Computed values

When hexagonal Pd2ZrZn (P63/mmc, #194) (on the lattice of MgZrPd2) is calculated with HSE, the elastic stiffness coefficient c33 is 201.1 GPa, the elastic stiffness coefficient c44 is 20.72 GPa, the Poisson's ratio (Voigt–Reuss–Hill average) is 0.371, the isotropic aggregate VP is 4.327 km/s, the speed of sound (shear waves, polycrystal) is 1.960 km/s and the elastic Debye temperature θD is 251.9 K.
When rhombohedral Ga2Mg3O6 (R3m, #160) is calculated with HSE, the elastic stiffness coefficient c33 is 263.9 GPa, the elastic stiffness coefficient c44 is 56.57 GPa, the Poisson's ratio (Voigt–Reuss–Hill average) is 0.352, the isotropic aggregate VP is 7.409 km/s, the speed of sound (shear waves, polycrystal) is 3.542 km/s and the elastic Debye temperature θD is 532.8 K.
When hexagonal Hf3S (P6322, #182) is calculated with r²SCAN, the elastic stiffness coefficient c33 is 177.5 GPa, the elastic stiffness coefficient c44 is 54.38 GPa, the Poisson's ratio (Voigt–Reuss–Hill average) is 0.344, the isotropic aggregate VP is 4.114 km/s, the speed of sound (shear waves, polycrystal) is 2.005 km/s and the elastic Debye temperature θD is 244.3 K.
We ran WC on tetragonal ordered Sn0.625Si0.375 (P-4m2, #115) and found that its elastic stiffness coefficient c33 is 76.16 GPa, its elastic stiffness coefficient c44 is 33.30 GPa, its Poisson's ratio (Voigt–Reuss–Hill average) is 0.298, its HV (empirical estimate) is 3.794 GPa, its isotropic aggregate VP is 4.245 km/s and its speed of sound (shear waves, polycrystal) is 2.278 km/s.
When Hg2GeSiP4 (I-4) is calculated with r²SCAN, the elastic stiffness coefficient c33 is 113.0 GPa, the elastic stiffness coefficient c44 is 57.68 GPa, the Poisson's ratio (Voigt–Reuss–Hill average) is 0.270, the isotropic aggregate VP is 4.809 km/s, the speed of sound (shear waves, polycrystal) is 2.697 km/s and the elastic Debye temperature θD is 320.2 K.
We ran GGA-PBEsol on trigonal Al2CuRu3 (P3m1, #156) and found that its elastic stiffness coefficient c33 is 410.8 GPa, its elastic stiffness coefficient c44 is 66.40 GPa, its Poisson's ratio (Voigt–Reuss–Hill average) is 0.315, its isotropic aggregate VP is 6.171 km/s, its speed of sound (shear waves, polycrystal) is 3.209 km/s and its elastic Debye temperature θD is 450.2 K.
We ran r²SCAN on tetragonal ZnPt6Sc (P4/mmm, #123) and found that its elastic stiffness coefficient c33 is 315.4 GPa, its elastic stiffness coefficient c44 is 114.8 GPa, its Poisson's ratio (Voigt–Reuss–Hill average) is 0.321, its isotropic aggregate VP is 4.471 km/s, its speed of sound (shear waves, polycrystal) is 2.294 km/s and its elastic Debye temperature θD is 308.5 K.
When tetragonal PtV8 (I4/mmm, #139) is calculated with GGA-PBEsol, the elastic stiffness coefficient c33 is 302.8 GPa, the elastic stiffness coefficient c44 is 63.11 GPa, the Poisson's ratio (Voigt–Reuss–Hill average) is 0.347, the isotropic aggregate VP is 6.086 km/s, the speed of sound (shear waves, polycrystal) is 2.946 km/s and the elastic Debye temperature θD is 418.2 K.